PBE run on ordered Zr0.25Ti0.75Si [Cmc2_1], (100) in-plane biaxial strain of -3% finished: volume = 15.1 Å^3/atom
PW91 run on CaCl2 [Fm-3m], +3.38% shear deformation between [110] and [001] finished: theoretical E_g = 4.88 eV; vs measured: unstrained CaCl2 (Pnnm): band gap 10.5 eV (single crystal, XPS and quantum yield)